DFT results

Calculations on Ag2ZnSiSSe3 (Cm) (on the lattice of Ag2CdSiSSe3) with DFT-PBEsol yield an elastic Debye temperature of 227.3 K.